{"compound": "Ga7As6Bi", "space_group": "I-4m2", "method": "PBEsol", "elastic tensor component C44 [GPa]": 43.91, "Voigt-Reuss-Hill Poisson ratio ν_VRH": 0.263, "polycrystalline longitudinal sound velocity [km/s]": 4.412, "polycrystalline transverse sound velocity [km/s]": 2.502, "Debye temperature from elastic constants [K]": 287.9}
{"compound": "NbSiP", "space_group": "P4/nmm", "system": "+4.5% shear, axes [001] and [110]", "method": "HSE06", "remark": "without LO-TO splitting", "highest optical phonon frequency at Γ [cm^-1]": 474}
{"compound": "Na2PbGeCl6", "space_group": "R3", "method": "MACE-MPA-0 (machine-learned potential)", "elastic tensor component C44 [GPa]": 6.24, "Voigt-Reuss-Hill Poisson ratio ν_VRH": 0.240, "polycrystalline longitudinal sound velocity [km/s]": 2.365, "polycrystalline transverse sound velocity [km/s]": 1.383, "Debye temperature from elastic constants [K]": 148.2}
{"compound": "Li2YBiTe4", "space_group": "P2/m", "method": "r2SCAN", "volume [Å³ per atom]": 29.5}
{"compound": "Ba2Zn2Sb2O", "space_group": "P63/mmc", "method": "r2SCAN", "softest optical mode frequency at q = 0 (negative if unstable) [cm^-1]": 35.95, "lattice thermal conductivity at 300 K, averaged over x, y and z [W/m·K]": 3.115, "κ_L perpendicular to c at 300 K [W/m·K]": 3.399, "c-axis lattice thermal conductivity at 300 K [W/m·K]": 2.546, "Tr(κ_L)/3 at 300 K with zero isotopic mass variance [W/m·K]": 3.152}
{"compound": "ZrTiIr", "space_group": "Imma", "method": "PET-OMAD-S (machine-learned potential)", "remark": "without LO-TO splitting", "highest optical phonon frequency at Γ [cm^-1]": 330}
{"compound": "Mg3BN3", "space_group": "P4/mmm", "system": "ε_biax = +3% in the (001) plane", "method": "r2SCAN", "energy difference ΔE with respect to the unstrained lattice [meV/atom]": 15.78, "mean in-plane stress (negative in compression) [GPa]": 7.401}
{"compound": "BaCuZnIn", "space_group": "R3m", "method": "HSE06", "ΔE_f [eV per atom]": -0.25}
{"compound": "ordered Mg0.4Zn0.6O", "space_group": "Cm", "method": "r2SCAN", "volume [Å³ per atom]": 11.8}
{"compound": "Sn4HgPbS2Te4", "space_group": "Cm", "method": "PBEsol", "incompressibility [GPa]": 26}
{"compound": "Sc6Bi2PS3", "space_group": "C2/m", "method": "LDA", "DOS near E_F (about ±0.4 eV) [states/eV per atom]": 0.425}
{"compound": "RbSnH", "space_group": "P21/m", "method": "r2SCAN", "m_e* [m_0]": 0.17}
{"compound": "Pd2Sn3", "space_group": "P-3m1", "method": "r2SCAN", "DOS near E_F (about ±0.2 eV) [states/eV per atom]": 0.440}
{"compound": "β-HfMo2O8", "space_group": "C2/c", "system": "-1% biaxial strain in the (001) plane", "method": "B3PW91", "theoretical minimum direct energy gap [eV]": 4.746}
{"compound": "Zr2Ti3Ir", "space_group": "R-3m", "method": "MS-PBEl", "ΔE_f [eV per atom]": -0.47}
{"compound": "Ge3SnS3Se", "space_group": "R3m", "method": "PBEsol", "D_calc [g/cc]": 5.057, "average nearest-neighbour interatomic distance [angstrom]": 2.648, "unit-cell edge length a [angstrom]": 3.868, "unit-cell edge length c [angstrom]": 38.92, "mean distance between the germanium site and the 6 closest atoms [angstrom]": 2.734}